Computed values

With r2SCAN, we obtain for Ca on Hf's site in monoclinic HfO2 (space group P21/c) (in its lowest form at each charge) (remark: not checked against measurements) a lowest of the three principal elastic dipole components, charge -2, Fermi level pinned to the VBM (positive = lattice dilation) of 7.4 eV, an elastic dipole tensor, middle principal component, q = -2, E_F at VBM, positive if the defect expands the lattice of 9.7 eV and a largest principal value of the elastic dipole tensor in charge state -2 with the Fermi level at the VBM (positive for lattice expansion) of 18.1 eV. Calculations on the point defect Pt_Mg in rock salt MgO (most favourable atomic arrangement for each defect charge) with r2SCAN (remark: the supercell may bias an open shell's anisotropy; not checked against measurements) yield a lowest of the three principal elastic dipole components, charge +1, Fermi level pinned to the VBM (positive = lattice dilation) of 3.0 eV, an elastic dipole tensor, middle principal component, q = +1, E_F at VBM, positive if the defect expands the lattice of 3.0 eV and a largest principal value of the elastic dipole tensor in charge state +1 with the Fermi level at the VBM (positive for lattice expansion) of 11.3 eV. With r2SCAN, we obtain for the point defect Ga_i in hafnium zirconium oxide HfZrO4 (space group Pc, #7) (alloy with ordered site occupancies, in the most stable geometry found along its diffusion pathway) (remark: a rival form or path lies close; not checked against measurements) a lowest of the three principal elastic dipole components, charge +3, Fermi level pinned to the VBM (positive = lattice dilation) of 14.7 eV, an elastic dipole tensor, middle principal component, q = +3, E_F at VBM, positive if the defect expands the lattice of 19.4 eV and a largest principal value of the elastic dipole tensor in charge state +3 with the Fermi level at the VBM (positive for lattice expansion) of 39.8 eV. Calculations on a vacancy of In in InGaZnO4 (space group P2/m) (with its cations ordered, in its lowest form at each charge) with r2SCAN (remark: a doubtful state; the supercell may bias an open shell's anisotropy; not checked against measurements) yield a lowest principal elastic dipole moment at charge 0 (positive sign: defect expands the lattice) of -0.7 eV, a median of the three elastic dipole tensor eigenvalues for the defect with charge 0 (positive when the crystal tends to expand) of 2.2 eV and a largest eigenvalue of the defect force-dipole tensor at charge 0 (positive when the defect expands the lattice) of 11.2 eV. With r2SCAN, we obtain for interstitial Ga in wurtzite GaN (space group P63mc) (in its lowest form at each charge) (remark: not checked against measurements) a lowest of the three principal elastic dipole components, charge +3, Fermi level pinned to the VBM (positive = lattice dilation) of 13.4 eV, an elastic dipole tensor, middle principal component, q = +3, E_F at VBM, positive if the defect expands the lattice of 22.9 eV and a largest principal value of the elastic dipole tensor in charge state +3 with the Fermi level at the VBM (positive for lattice expansion) of 22.9 eV. With HSE06, we obtain for the point defect W_Ge in rutile GeO2 (most favourable atomic arrangement for each defect charge) (remark: the supercell may bias an open shell's anisotropy; not checked against measurements) a lowest of the three principal elastic dipole components, charge +1, Fermi level pinned to the VBM (positive = lattice dilation) of 7.1 eV, an elastic dipole tensor, middle principal component, q = +1, E_F at VBM, positive if the defect expands the lattice of 7.9 eV and a largest principal value of the elastic dipole tensor in charge state +1 with the Fermi level at the VBM (positive for lattice expansion) of 16.3 eV. Calculations on the point defect C_O in α-quartz SiO2 (most favourable atomic arrangement for each defect charge) with HSE06 (remark: not checked against measurements) yield a lowest of the three principal elastic dipole components, charge -2, Fermi level pinned to the VBM (positive = lattice dilation) of -4.1 eV, an elastic dipole tensor, middle principal component, q = -2, E_F at VBM, positive if the defect expands the lattice of 0.9 eV and a largest principal value of the elastic dipole tensor in charge state -2 with the Fermi level at the VBM (positive for lattice expansion) of 4.6 eV. With r2SCAN, we obtain for B on C's site next to P on Si's site in 4H-SiC (space group P63mc) (in its lowest form at each charge) (remark: not checked against measurements) a lowest of the three principal elastic dipole components, charge +1, Fermi level pinned to the VBM (positive = lattice dilation) of -1.2 eV, an elastic dipole tensor, middle principal component, q = +1, E_F at VBM, positive if the defect expands the lattice of 3.9 eV and a largest principal value of the elastic dipole tensor in charge state +1 with the Fermi level at the VBM (positive for lattice expansion) of 7.5 eV. With r2SCAN, we obtain for the (H_i + N_O) complex in anatase TiO2 (space group I4_1/amd, #141) (most favourable atomic arrangement for each defect charge) (remark: not checked against measurements) a lowest principal elastic dipole moment at charge 0 (positive sign: defect expands the lattice) of 1.3 eV, a median of the three elastic dipole tensor eigenvalues for the defect with charge 0 (positive when the crystal tends to expand) of 3.0 eV and a largest eigenvalue of the defect force-dipole tensor at charge 0 (positive when the defect expands the lattice) of 4.9 eV. Calculations on the point defect C_i in diamond-cubic Ge (in the energetically most favorable arrangement on its migration route) with r2SCAN (remark: this method missed its lab check) yield a lowest principal elastic dipole moment at charge 0 (positive sign: defect expands the lattice) of -3.6 eV, a median of the three elastic dipole tensor eigenvalues for the defect with charge 0 (positive when the crystal tends to expand) of 6.8 eV and a largest eigenvalue of the defect force-dipole tensor at charge 0 (positive when the defect expands the lattice) of 14.6 eV. With PBEsol, we obtain for the (Vac_Ru + Ga_Ru) complex in hcp Ru (in the energetically most favorable arrangement on its migration route) (remark: a rival form or path lies close; this method missed its lab check) a P_min, lowest principal value of the elastic dipole tensor P_ij (P > 0 for expansion) of -8.1 eV, a middle principal value of the elastic dipole tensor P_ij (positive = expands the crystal) of -8.0 eV and an elastic dipole tensor, max. principal value (> 0 for expansion) of -3.9 eV. Calculations on the (H_i + Vac_Zr) complex in monoclinic ZrO2 (space group P2_1/c, #14) (most favourable atomic arrangement for each defect charge) with DD-r2SCAN (remark: not checked against measurements) yield a lowest of the three principal elastic dipole components, charge -3, Fermi level pinned to the VBM (positive = lattice dilation) of 2.4 eV, an elastic dipole tensor, middle principal component, q = -3, E_F at VBM, positive if the defect expands the lattice of 4.1 eV and a largest principal value of the elastic dipole tensor in charge state -3 with the Fermi level at the VBM (positive for lattice expansion) of 16.8 eV. With r2SCAN, we obtain for the point defect Vac_O in cubic Y2O3 (space group Ia-3, #206) (most favourable atomic arrangement for each defect charge) (remark: not checked against measurements) a lowest principal elastic dipole moment at charge 0 (positive sign: defect expands the lattice) of 0.6 eV, a median of the three elastic dipole tensor eigenvalues for the defect with charge 0 (positive when the crystal tends to expand) of 1.6 eV and a largest eigenvalue of the defect force-dipole tensor at charge 0 (positive when the defect expands the lattice) of 1.9 eV. With DD-r2SCAN, we obtain for the point defect Co_Zn in wurtzite ZnO (most favourable atomic arrangement for each defect charge) (remark: not checked against measurements) a lowest of the three principal elastic dipole components, charge +1, Fermi level pinned to the VBM (positive = lattice dilation) of 0.2 eV, an elastic dipole tensor, middle principal component, q = +1, E_F at VBM, positive if the defect expands the lattice of 1.0 eV and a largest principal value of the elastic dipole tensor in charge state +1 with the Fermi level at the VBM (positive for lattice expansion) of 2.0 eV. Calculations on P on Si's site in HfSiO4 (space group I41/amd) (in its lowest form at each charge) with r2SCAN (remark: not checked against measurements) yield a lowest of the three principal elastic dipole components, charge -1, Fermi level pinned to the VBM (positive = lattice dilation) of 4.7 eV, an elastic dipole tensor, middle principal component, q = -1, E_F at VBM, positive if the defect expands the lattice of 5.6 eV and a largest principal value of the elastic dipole tensor in charge state -1 with the Fermi level at the VBM (positive for lattice expansion) of 13.7 eV. Calculations on the (H_i + C_Si) complex in diamond cubic Si (most favourable atomic arrangement for each defect charge) with DD-r2SCAN yield a lowest of the three principal elastic dipole components, charge +1, Fermi level pinned to the VBM (positive = lattice dilation) of -10.0 eV, an elastic dipole tensor, middle principal component, q = +1, E_F at VBM, positive if the defect expands the lattice of -10.0 eV and a largest principal value of the elastic dipole tensor in charge state +1 with the Fermi level at the VBM (positive for lattice expansion) of 1.7 eV. Calculations on the point defect Cu_In in bixbyite In2O3 (space group Ia-3, #206) (most favourable atomic arrangement for each defect charge) with HSE06 (remark: the supercell may bias an open shell's anisotropy; not checked against measurements) yield a lowest principal elastic dipole moment at charge 0 (positive sign: defect expands the lattice) of -9.7 eV, a median of the three elastic dipole tensor eigenvalues for the defect with charge 0 (positive when the crystal tends to expand) of -9.7 eV and a largest eigenvalue of the defect force-dipole tensor at charge 0 (positive when the defect expands the lattice) of -7.9 eV. With HSE06, we obtain for the point defect Tc_Si in β-Si3N4 (space group P6_3/m, #176) (most favourable atomic arrangement for each defect charge) (remark: not checked against measurements) a lowest of the three principal elastic dipole components, charge -1, Fermi level pinned to the VBM (positive = lattice dilation) of 5.6 eV, an elastic dipole tensor, middle principal component, q = -1, E_F at VBM, positive if the defect expands the lattice of 16.5 eV and a largest principal value of the elastic dipole tensor in charge state -1 with the Fermi level at the VBM (positive for lattice expansion) of 18.3 eV. With r2SCAN, we obtain for the (Vac_Ni + Zn_Ni) complex in orthorhombic NiSi (space group Pnma, #62) (in the energetically most favorable arrangement on its migration route) (remark: a rival form or path lies close; not checked against measurements) a P_min, lowest principal value of the elastic dipole tensor P_ij (P > 0 for expansion) of -0.8 eV, a middle principal value of the elastic dipole tensor P_ij (positive = expands the crystal) of 1.0 eV and an elastic dipole tensor, max. principal value (> 0 for expansion) of 3.2 eV. Calculations on the (O_i + P_Ge) complex in zinc blende SiGe (alloy with ordered site occupancies, energetically preferred defect structure taken separately for each charge) with HSE06 (remark: not checked against measurements) yield a lowest of the three principal elastic dipole components, charge -1, Fermi level pinned to the VBM (positive = lattice dilation) of -3.0 eV, an elastic dipole tensor, middle principal component, q = -1, E_F at VBM, positive if the defect expands the lattice of 0.0 eV and a largest principal value of the elastic dipole tensor in charge state -1 with the Fermi level at the VBM (positive for lattice expansion) of 1.8 eV. With PBEsol, we obtain for the (Vac_W + Al_W) complex in α-W (in the energetically most favorable arrangement on its migration route) (remark: this method missed its lab check) a P_min, lowest principal value of the elastic dipole tensor P_ij (P > 0 for expansion) of -15.5 eV, a middle principal value of the elastic dipole tensor P_ij (positive = expands the crystal) of -11.6 eV and an elastic dipole tensor, max. principal value (> 0 for expansion) of -11.6 eV. With r2SCAN, we obtain for Na on C's site in C (space group Fd-3m) (in its lowest form at each charge) (remark: the spin is unsure) a lowest of the three principal elastic dipole components, charge -1, Fermi level pinned to the VBM (positive = lattice dilation) of 27.9 eV, an elastic dipole tensor, middle principal component, q = -1, E_F at VBM, positive if the defect expands the lattice of 31.2 eV and a largest principal value of the elastic dipole tensor in charge state -1 with the Fermi level at the VBM (positive for lattice expansion) of 31.8 eV. With r2SCAN, we obtain for the (Vac_N + As_N) complex in 2H-AlN (in the energetically most favorable arrangement on its migration route) (remark: a rival form or path lies close; not checked against measurements) a lowest of the three principal elastic dipole components, charge +1, Fermi level pinned to the VBM (positive = lattice dilation) of 18.7 eV, an elastic dipole tensor, middle principal component, q = +1, E_F at VBM, positive if the defect expands the lattice of 19.3 eV and a largest principal value of the elastic dipole tensor in charge state +1 with the Fermi level at the VBM (positive for lattice expansion) of 24.9 eV. With r2SCAN, we obtain for the (Vac_Al + Si_Al) complex in sapphire (Al2O3) (most favourable atomic arrangement for each defect charge) (remark: the supercell may bias an open shell's anisotropy; not checked against measurements) a lowest of the three principal elastic dipole components, charge -1, Fermi level pinned to the VBM (positive = lattice dilation) of -3.2 eV, an elastic dipole tensor, middle principal component, q = -1, E_F at VBM, positive if the defect expands the lattice of -0.7 eV and a largest principal value of the elastic dipole tensor in charge state -1 with the Fermi level at the VBM (positive for lattice expansion) of 0.3 eV.